Computed values

Crystal  Case  Method  Remark  ⁵⁵Mn Fermi contact parameter [MHz]  A_aniso(⁵⁵Mn) (A∥ = A_iso + 2A_aniso) [MHz]
alpha-gallium nitride  manganese substitutional on gallium complexed with a boron substitutional on gallium, charge 0, spin 2, about C1 symmetry, nucleus: Mn with 4 N at 1.98 to 2.00 Å, part of the defect and with the most spin  PBEsol on HSE06 geometries  transition-metal guests' couplings missed their lab check; the orbital term is left out, and may be large  -81.6  15.9